Computed values

Crystal, Space group, System, Theory, Remark, Result, expt.
La4Cu3WO12, No. 194, -, r2SCAN+U, the magnetic order is undecided, largest atomic magnetic moment 0.63 μB; magnetization 0.04 T; magnetic energy difference ΔE = E_other − EFM (lowest-energy other order) -39 meV per magnetic atom, -
ScReAs3, No. 11, non-spin-polarized, r2SCAN+rVV10, -, formation energy from the elements -0.54 eV/atom, -
BaCaSi, No. 129, -, r2SCAN, -, mean atomic volume 33.8 Å3/atom, -
Zn3Ge3N4, No. 4, -, r2SCAN, -, mass density 6.13 g/cm^3; formation energy with respect to competing phases 89 meV/atom; atomization energy per atom 3.70 eV/atom; total density of states (TDOS) at EF 0.09 per eV per atom, -
BaSr7Ti4Tc4O24, No. 47, -, r2SCAN, -, magnetization M 0.00 Bohr magnetons per atom, -
SiSO4, P1, -, r2SCAN+rVV10, -, mean atomic volume 17.0 Å3/atom, -
bismuth vanadium tetraoxide, No. 15, -, r2SCAN, -, mass density 7.31 g/cm^3; formation energy with respect to competing phases 80 meV/atom; atomization energy per atom 5.09 eV/atom, "BiVO4 (pucherite, Pbcn): density 6.69 g/cm³"
NiPdF4, No. 113, -, r2SCAN+U, -, magnetization M 0.00 Bohr magnetons per atom, -
MnCoAl2(301) slab, No. 139, -, r2SCAN, -, electron work function 4.35 eV, -
B13O6S9, P321, -, HSE06, -, calculated smallest direct gap 4.03 eV, -
MoMn(210) slab, No. 227, -, PBEsol, -, specific surface energy 3.15 J/m2, -
Mo6Fe5BeB6, No. 11, "double counting: fixed, bands: r2scan, kelvin: 600", r2SCAN+DMFT at 600 K with a fixed double counting, -, "smaller of the magnetic-ion shares of the valence and conduction band edge states in DMFT, taken as 0 when no gap exists or a wide band sets it 0.00 %", -
LiFeSi2O6, C2, start: r²SCAN, spin-polarised G0W0@r2SCAN, -, r²SCAN-based G₀W₀ offset of the lowest unoccupied d level above the conduction band edge 0.00 eV, -
PdTe, P42/mmc, -, r2SCAN, -, shear modulus of elasticity 11 GPa; modulus of elasticity 31 GPa, -
Cu2VS2, C2/m, -, r2SCAN+rVV10, -, mass density 5.52 g/cm^3; formation energy with respect to competing phases 84 meV/atom; atomization energy per atom 4.53 eV/atom; total density of states (TDOS) at EF 0.33 per eV per atom, -
V2CrH6, No. 71, -, PBEsol, -, formation energy from the elements -0.22 eV/atom, -